First-principles data

Crystal, Symmetry, Functional, Result
orthorhombic MoIr₂Si₃, Pmc2₁, DFT (r2SCAN), average volume of molybdenum atoms by Bader partitioning 14.7 Å³; average volume of iridium atoms by Bader partitioning 19.7 Å³; average volume of silicon atoms by Bader partitioning 10.9 Å³
Ba6RhAgAu, P-31c, DFT (r2SCAN), formation energy per atom -0.33 eV/atom
rhombohedral CrVSe₃, R3̄, DFT (r2SCAN), formation energy per atom -0.88 eV/atom
monoclinic Ti₃GaC, C2/m, DFT (r2SCAN), average interband ε₂ between 800 and 2500 nm 26